spin-polarized r²SCAN+rVV10 on geometries relaxed without spin gives a shorted VN/PbTiO3/VN ferroelectric capacitor (tetragonal P4mm film, all layers (001)-oriented) (16 cation planes thick, ending in TiO2 below and PbO above, rock-salt VN strained to fit the film, abrupt single-domain model, at the top electrode) (remark: the same calculation in r2SCAN+rVV10 missed its lab check; the electrode is strained by up to 5.3%; sensitive to spin; carriers spilled into the film in r2SCAN+rVV10, so barriers and fields reflect a pinned band edge, not the interface; electrons in the film probably pin an interface's barrier; sensitive to the k-mesh; includes any change in the interface's bonding) an n-type SBH difference between polarization states (away from minus toward the electrode) of -0.02 eV.

PBEsol with a finer k-mesh on r²SCAN+rVV10 geometries predicts that an MFM capacitor at V = 0 (film: Pca21 ZrO2 (001), both electrodes: Mo (110)) (8 cation planes thick, bcc Mo strained to fit the film, abrupt single-domain model, polarization counted from cubic fluorite, with 1/2 O added for each outermost cation at its top interface, at the top electrode) (remark: the same calculation in r2SCAN+rVV10 missed its lab check; includes any change in the interface's bonding) has an n-type SBH difference between polarization states (away from minus toward the electrode) of -0.13 eV.

RPBE on r²SCAN+rVV10 geometries predicts that a shorted capacitor of wurtzite Al0.67Sc0.33N (0001) between Ti-ended TiN(111) electrodes (8 cation planes thick, ordered alloy with zigzag chains of the rarer cation, rock-salt TiN strained to fit the film, abrupt single-domain model, with 1/3 N removed and 1/3 O added for each outermost cation at its top interface, at the top electrode) (remark: the same calculation in r2SCAN+rVV10 missed its lab check; the electrode is strained by up to 5.6%; includes any change in the interface's bonding) has an n-type SBH difference between polarization states (away from minus toward the electrode) of -0.40 eV.

PBEsol with a finer k-mesh on r²SCAN+rVV10 geometries predicts that a shorted HfO2-based FeCAP (Pca21 phase, (001) orientation) with NiSi2(001) electrodes terminated by nickel (ferroelectric: 8 cation layers, single domain, electrodes: fluorite-type NiSi2 strained to the ferroelectric, interfaces: abrupt, polarization reference: cubic fluorite) (remark: the same calculation in r2SCAN+rVV10 missed its lab check; the electrode is strained by up to 6.7%; includes any change in the interface's bonding) has an n-type SBH difference between polarization states (away from minus toward the electrode) of -0.47 eV.